Calculated properties

compound & space group & system & method & remark & result \\
\hline
4H-SiC & P63mc & P on Si's site next to vanadium (V, which isn't a vacancy) on Si's site, in its lowest form at each charge & DD-r2SCAN & the pair may not be bound; not checked against measurements & min eig(P$_{ij}$), elastic dipole tensor, q = +2, E$_F$ − E$_{VBM}$ = 0 (positive for expansion) -9.3 eV; elastic dipole P$_{mid}$ (intermediate eigenvalue, positive for outward expansion of the crystal), charge +2, E$_F$ = VBM 2.4 eV; largest principal value of the elastic dipole tensor in charge state +2 with the Fermi level at the VBM (positive for lattice expansion) 5.2 eV \\
oxygen interstitial in the subsurface region of NbSi$_2$(10$\bar{1}$2) (Si-terminated) & - & 1.0 O nm⁻², minimum-energy site for 2.15 Å ≤ depth ≤ 4.3 Å & rev-vdW-DF2 & - & nearest O–Nb separation 2.29 angstrom \\
ordered Hf$_{0.5}$Zr$_{0.5}$O$_2$ & Pc, no. 7 & Si–Ta complex (SiHf–TaHf), polar orthorhombic phase, Hf and Zr in alternate (001) planes, charge 0, spin 1/2, about C1 symmetry, nucleus: Hf with 7 O at 2.03 to 2.29 Å, 3.74 Å from the atom with the most spin & r2SCAN on HSE06 geometries & this charge is never the stable one & atomic spin population (Voronoi partitioning) 0.008 electrons \\
α-GaN & - & Mn incorporated on the Ga sublattice (MnGa), charge +1, spin 3/2, about Cs symmetry, nucleus: Ga with 4 N at 1.93 to 2.00 Å, 3.16 Å from the atom with the most spin, mean of 2 alike & r2SCAN on HSE06 geometries & the isotropic part lacks core polarization; in a test radical the isotropic part was over 25% off the all-electron value & Fermi contact term for ⁶⁹Ga 14.7 MHz; ⁶⁹Ga anisotropic hyperfine parameter b (A∥ = a + 2b) 0.81 MHz \\
amorphous In-Zn-O with In:Zn = 5:1 & - & In atom (neighbours O at 2.10, 2.16, 2.17, 2.19 and 2.63 Å; H at 1.77 Å; nearest metal Zn at 3.24 Å; 1.77 Å from the defect) at interstitial H (charge -1; as H on metal; nearest metals In at 1.8 Å, Zn at 1.9 Å, In at 2.8 Å, Zn at 2.9 Å and In at 2.9 Å) & HSE06 on r2SCAN geometries & such values missed their lab check, which had only other elements; a learned potential made the glass; usually not the lowest form at this charge & C_Q (e²qQ/h) of ¹¹⁵In -280 MHz; asymmetry parameter of the nuclear quadrupole interaction 0.68 \\
baddeleyite-type HfO$_2$ & - & Si–Si complex (SiHf–SiHf), spin-polarized, total moment 1 μB at charge state +1 and 0 μB at charge state 0 & r2SCAN & from an extrapolated curve; such barriers missed their lab check, and real ones can be far lower & classical electron-capture energy barrier from the crossing of the configuration-coordinate curves, initial charge +1 0.98 eV; Marcus barrier height for electron trapping at the defect with charge +1 1.83 eV \\
periclase (MgO) & - & Al–vacancy complex (AlMg–VMg), charge -1, atom: Al with 6 O at 1.90 to 2.07 Å, part of the defect & PBEsol ΔSCF on r2SCAN geometries & such values missed their lab check, which had only other elements & Al 2p core-level shift with respect to Al_Mg in the +1 charge state -0.83 eV \\
entrance-channel complex of the gas-phase TiCl$_4$ + CH$_3$CH$_2$OH → Ti(CH$_3$CH$_2$O)Cl$_3$ + HCl protolysis & - & spin singlet & ωB97X-D3(BJ) & - & d(Ti–Cl) for the bond broken by the reaction 2.22 angstrom; Mayer bond order of the Ti–Cl bond broken in the reaction 1.06; d(H–O) for the bond broken by the reaction 0.97 angstrom; Mayer bond order of the H–O bond broken in the reaction 0.94; r(Ti–O) for the bond made in the reaction 2.22 angstrom; Mayer bond order (MBO) of the Ti–O bond created during the reaction 0.31 \\